DFT results

crystal	symmetry	system	functional	remark	result
LaY2Sc3O9	Cm, #8	-	mBJ	-	effective mass of electrons 1.43 m_0
K2NaNbO4	I-4, #82	(100)-oriented surface, 5.7 Å thick layer	BEEF-vdW	doubtful: it includes the strain energy of another functional's geometry	surface energy γ 0.3 J/m2
Ta2Cr2O11	R-3m, #166	sheet, 2-layer	LDA+U	-	effective mass of electrons 0.65 m_0
Zr4TaNb3N8	Amm2, #38	neutral Nb monovacancy (site 1 of 3), pure-element reservoirs, 32-atom supercell	optPBE-vdW	doubtful: it includes the strain energy of another functional's geometry	defect formation enthalpy ΔH_f 1.8 eV
RhCu2	P-3m1, #164	Ag dopant on a Rh site, on 1 of 9 sublattice sites	DFT-LDA	-	density of electronic states g(E) within roughly 0.4 eV on either side of the Fermi level 0.715 states/eV per atom
Ti2Ru3Ni2Al3	P4mm, #99	-	PET-OMat-S (machine-learned potential)	without LO-TO splitting	highest phonon wavenumber at q = 0 (without LO–TO splitting) 391 cm⁻¹
Lu4Te3S3O	C2, #5	-	r²SCAN	-	E_f -2.0 eV atom⁻¹
WSi5C6	Pmm2	neutral W vacancy, 48-atom cell, from the pure elements	HSE	doubtful: it includes the strain energy of another functional's geometry	defect formation enthalpy ΔH_f 2.1 eV
Au5Cu7	C2/m, #12	neutral interstitial O, 36-atom simulation cell	r²SCAN	-	largest atomic shift in the host crystal 0.426 Å
In2GaP2As	P-3m1, #164	neutral P monovacancy, 24-atom simulation cell	GGA-PBEsol	-	average nearest-neighbor outward relaxation at the defect site 0.127 Å; largest atomic shift in the host crystal 0.189 Å
Al3PAs2	P63mc, #186	(10-10)-oriented surface, 6.9 Å thick layer	vdW-DF-cx	-	electron affinity (EA) 3.9 eV
ZrTiI4	Cm, #8	sheet, 2-layer	DFT-LDA	doubtful	electron affinity (EA) 3.9 eV
MgIrAgIn	F-43m, #216	neutral Ag on the Ir site, 32-atom simulation cell	GGA-PBEsol	-	density of electronic states g(E) within roughly 0.4 eV on either side of the Fermi level 0.377 states/eV per atom
In7P5As2	I-4m2, #119	Ge dopant on an In site (site 2 of 4), on 1 of 14 sublattice sites	vdW-DF2	-	calculated energy of the lowest unoccupied state relative to the highest occupied state 0.000 eV
SrCaAuAl	Amm2, #38	(010)-oriented surface, 4.4 Å thick layer	MACE-MPA-0 (machine-learned potential)	-	surface energy γ 0.5 J/m2
Ti2V2C3N	R-3m, #166	neutral native N interstitial, 32-atom simulation cell	mBEEF	-	density of electronic states g(E) within roughly 0.4 eV on either side of the Fermi level 0.373 states/eV per atom